First-principles data

- Tl4SmDy3S8 (R-3m): r2SCAN+rVV10 (remark: 4f levels left out) calculated energy gap 1.70 eV
- Y2CSe (P63/mmc): HSE calculated energy gap 0.51 eV